- Ba2PrSbO6 (space group R-3, #148): r2SCAN meta-GGA (remark: 4f moments left out) net magnetic moment μ 0.00 μB/atom
- Ba5Bi2O2 (space group Cc, #9): r2SCAN+rVV10 bulk modulus B 34 GPa
- KCo4Sb12 (space group Im-3): DFT (PBEsol) modulus of elasticity in shear 60 GPa, Young's modulus of elasticity 148 GPa
- AlGeSe3 (space group P-31m, #162): r2SCAN+rVV10 modulus of elasticity in shear 19 GPa, Young's modulus of elasticity 49 GPa